Calculated properties

MgZr2N in R-3m was studied in the RPA on the rivals' mixture (on r2SCAN's orbitals), where its energy above the rivals' mixture by the RPA equals 66 meV per atom.

SrBi3 in Pm-3m was studied in the RPA on the rivals' mixture (on r2SCAN's orbitals), where its energy above the rivals' mixture by the RPA equals 26 meV per atom.

Within the RPA on the rivals' mixture (on r2SCAN's orbitals), Sb2Se2S in R-3m is found to have an energy above the rivals' mixture by the RPA of 36 meV per atom.

CaCuBi in P63/mmc was studied in the RPA on the rivals' mixture (on r2SCAN's orbitals), where its energy above the rivals' mixture by the RPA equals -25 meV per atom.

TiMoN2 in Pmmn was studied in the RPA on the rivals' mixture (on r2SCAN's orbitals), where its energy above the rivals' mixture by the RPA equals 38 meV per atom.

PbTi2O6 in Pbcn was studied in the RPA on the rivals' mixture (on r2SCAN's orbitals), where its energy above the rivals' mixture by the RPA equals 5 meV per atom.

MgNiSi2 in P21/m was studied in the RPA on the rivals' mixture (on r2SCAN's orbitals), where its energy above the rivals' mixture by the RPA equals 22 meV per atom.

PtAlO2 in R-3m was studied in the RPA on the rivals' mixture (on r2SCAN's orbitals), where its energy above the rivals' mixture by the RPA equals 24 meV per atom.

ScMn2B2 in I4/mmm was studied in the RPA on the rivals' mixture (on r2SCAN's orbitals), where its energy above the rivals' mixture by the RPA equals 75 meV per atom.

Within the RPA on the rivals' mixture (on r2SCAN's orbitals), Zr2AlC MAX phase in P63/mmc is found to have an energy above the rivals' mixture by the RPA of 18 meV per atom.

ErIrP in I41md was studied in the RPA on the rivals' mixture (on r2SCAN's orbitals), where its energy above the rivals' mixture by the RPA equals 69 meV per atom.

Hf5Si3 in P63/mcm was studied in the RPA on the rivals' mixture (on r2SCAN's orbitals), where its energy above the rivals' mixture by the RPA equals 34 meV per atom.

Ti3SnO8 in Cmmm was studied in the RPA on the rivals' mixture (on r2SCAN's orbitals), where its energy above the rivals' mixture by the RPA equals 24 meV per atom.